PBE0-D3(BJ)//ωB97X-D3(BJ) run on gaseous Sr(OH), name: hydroxostrontium (remark: not checked against measurements) finished: ionization energy without geometry relaxation = 5.20 eV, adiabatic IP = 5.10 eV, VEA = 0.72 eV, AEA = 0.74 eV, anion vertical electron detachment energy (VEDE) = 0.77 eV
ωB97M-V//ωB97X-D3(BJ) run on gaseous SFCl, name: chlorofluorosulfur (remark: not checked against measurements) finished: ionization energy without geometry relaxation = 9.84 eV, anion vertical electron detachment energy (VEDE) = 3.69 eV
r2SCAN-D4//ωB97X-D3(BJ) run on gaseous ZrCpCl, name: chloro(cyclopentadienyl)zirconium (remark: not checked against measurements) finished: ionization energy without geometry relaxation = 6.45 eV, adiabatic IP = 6.42 eV, VEA = 0.81 eV
r2SCAN-D4//ωB97X-D3(BJ) run on gaseous WSF2, name: difluorosulfidotungsten (remark: not checked against measurements) finished: ionization energy without geometry relaxation = 8.69 eV, adiabatic IP = 8.60 eV, VEA = 1.22 eV, AEA = 1.58 eV, anion vertical electron detachment energy (VEDE) = 1.95 eV
CCSD(T)//ωB97X-D3(BJ) run on gaseous MoF(NH2), name: amidofluoromolybdenum (remark: not checked against measurements) finished: ionization energy without geometry relaxation = 8.11 eV, adiabatic IP = 7.75 eV, VEA = 0.72 eV
ωB97M-V//ωB97X-D3(BJ) run on gaseous InMeBr2, name: dibromo(methyl)indium (remark: not checked against measurements) finished: ionization energy without geometry relaxation = 10.21 eV, adiabatic IP = 9.54 eV, VEA = 0.26 eV, AEA = 1.66 eV, anion vertical electron detachment energy (VEDE) = 2.65 eV
CCSD(T)//ωB97X-D3(BJ) run on gaseous Rh(CO)(PF3), name: carbonyl(trifluorophosphine)rhodium (remark: not checked against measurements) finished: ionization energy without geometry relaxation = 8.24 eV, adiabatic IP = 7.59 eV, VEA = 1.71 eV, AEA = 2.40 eV, anion vertical electron detachment energy (VEDE) = 3.06 eV
PBE0-D3(BJ)//ωB97X-D3(BJ) run on gaseous W(CO)4(CNMe), name: tetracarbonyl(methyl isocyanide)tungsten (remark: not checked against measurements) finished: ionization energy without geometry relaxation = 7.55 eV, adiabatic IP = 7.45 eV, VEA = 1.44 eV, AEA = 1.78 eV, anion vertical electron detachment energy (VEDE) = 2.22 eV
ωB97M-V//ωB97X-D3(BJ) run on gaseous BMe2(OEt), name: ethoxydimethylborane (remark: not checked against measurements) finished: ionization energy without geometry relaxation = 10.29 eV, adiabatic IP = 9.46 eV
PBE0-D3(BJ)//ωB97X-D3(BJ) run on gaseous SiH3OO, name: silylperoxyl radical (remark: not checked against measurements) finished: ionization energy without geometry relaxation = 10.46 eV, VEA = 1.02 eV, electron affinity (adiabatic, anion rearranged) = 2.46 eV, vertical detachment energy of the isomerized anion = 3.71 eV
PBE0-D3(BJ)//ωB97X-D3(BJ) run on gaseous Co(CO)2(NO)(NCMe), name: (acetonitrile)dicarbonyl(nitrosyl)cobalt (remark: not checked against measurements) finished: ionization energy without geometry relaxation = 7.48 eV, adiabatic IP = 6.68 eV
PBE0-D3(BJ)//ωB97X-D3(BJ) run on gaseous MoO(OEt), name: ethoxooxomolybdenum (remark: not checked against measurements) finished: ionization energy without geometry relaxation = 7.74 eV, adiabatic IP = 7.60 eV, VEA = 0.72 eV, AEA = 0.79 eV, anion vertical electron detachment energy (VEDE) = 0.81 eV
r2SCAN-D4//ωB97X-D3(BJ) run on gaseous Al(C5Me5)Me, name: methyl(pentamethylcyclopentadienyl)aluminium (remark: not checked against measurements) finished: ionization energy without geometry relaxation = 5.61 eV, adiabatic IP = 4.68 eV, VEA = 0.15 eV, electron affinity (adiabatic, anion rearranged) = 0.65 eV, vertical detachment energy of the isomerized anion = 1.64 eV
PBE0-D3(BJ)//ωB97X-D3(BJ) run on gaseous WCl5(NHMe), name: pentachloro(methylamido)tungsten (remark: not checked against measurements) finished: ionization energy without geometry relaxation = 9.71 eV, VEA = 3.39 eV, AEA = 3.63 eV, anion vertical electron detachment energy (VEDE) = 3.79 eV
ωB97M-V//ωB97X-D3(BJ) run on gaseous SnCl3(NHtBu), name: (tert-butylamido)trichlorotin (remark: not checked against measurements) finished: ionization energy without geometry relaxation = 9.36 eV, VEA = 0.45 eV, AEA = 1.91 eV, anion vertical electron detachment energy (VEDE) = 3.33 eV
ωB97M-V//ωB97X-D3(BJ) run on gaseous PMe2(NHMe), name: dimethyl(methylamino)phosphine (remark: not checked against measurements) finished: ionization energy without geometry relaxation = 8.55 eV, adiabatic IP = 7.34 eV
r2SCAN-D4//ωB97X-D3(BJ) run on gaseous InF2Cl, name: chlorodifluoroindium (remark: not checked against measurements) finished: ionization energy without geometry relaxation = 12.12 eV, adiabatic IP = 11.66 eV, VEA = 1.34 eV, AEA = 2.54 eV, anion vertical electron detachment energy (VEDE) = 3.52 eV
ωB97M-V//ωB97X-D3(BJ) run on gaseous SiS2, name: silicon disulfide finished: ionization energy without geometry relaxation = 10.33 eV, adiabatic IP = 10.26 eV
B2GP-PLYP-D3(BJ)//ωB97X-D3(BJ) run on gaseous Ni(CO)3(PMe3), name: tricarbonyl(trimethylphosphine)nickel (remark: not checked against measurements; the double hybrid and the other functionals disagree) finished: ionization energy without geometry relaxation = 9.55 eV, adiabatic IP = 9.21 eV
B2GP-PLYP-D3(BJ)//ωB97X-D3(BJ) run on gaseous GeCl2(NHMe2), name: dichloro(dimethylamine)germanium (remark: not checked against measurements) finished: ionization energy without geometry relaxation = 8.94 eV, adiabatic IP = 8.28 eV, EA_ad (anion is a loosely bound fragment complex) = 0.66 eV, VDE of the anionic complex of weakly interacting fragments = 2.75 eV
r2SCAN-D4//ωB97X-D3(BJ) run on gaseous SnCl4(NMe3), name: tetrachloro(trimethylamine)tin (remark: not checked against measurements) finished: ionization energy without geometry relaxation = 9.85 eV, adiabatic IP (cation fragments into a weakly bound complex) = 7.96 eV, VEA = 0.93 eV, AEA = 2.24 eV, anion vertical electron detachment energy (VEDE) = 3.01 eV
r2SCAN-D4//ωB97X-D3(BJ) run on gaseous SiH3(tBu), name: (tert-butyl)silane (remark: not checked against measurements) finished: ionization energy without geometry relaxation = 9.62 eV, adiabatic IP = 8.70 eV
CCSD(T)//ωB97X-D3(BJ) run on gaseous RuO2F2, name: difluorodioxoruthenium (remark: not checked against measurements) finished: ionization energy without geometry relaxation = 11.06 eV, adiabatic IP = 10.89 eV, VEA = 2.61 eV, AEA = 3.28 eV
r2SCAN-D4//ωB97X-D3(BJ) run on gaseous Os(OH)4, name: tetrahydroxoosmium (remark: not checked against measurements; a ground state's spin is unsure) finished: ionization energy without geometry relaxation = 8.61 eV, adiabatic IP = 8.01 eV, VEA = 1.64 eV, AEA = 2.15 eV